Compound  System  Functional  Remark  Stable charge with the Fermi level at the VBM of amorphous InGaZnO4 [e]  Stable charge with the Fermi level at the CBM of amorphous InGaZnO4 [e]
N_O near the interface of an a-SiO2 layer on a-InGaZnO4 (model #2)  3.5 angstroms inside the InGaZnO4 (amorphous) from interface 1  HSE06 hybrid DFT  one site in one model; shallow levels aren't counted  1  -1